Simulation summary

compound; symmetry; method; dν/dP of the highest-wavenumber mode [cm-1/GPa]; −∂ln ν/∂ln V for the topmost phonon mode; lowest mode Grüneisen parameter γi, excluding modes below 50 cm-1; modulus of volume elasticity [GPa]
orthorhombic ordered InAs0.25P0.75; Amm2, no. 38; r2SCAN+rVV10; 6.5; 1.35; -1.8; 68
hexagonal MnNiAs; P-62m, no. 189; r2SCAN meta-GGA; 4.4; 2.05; 1.4; 117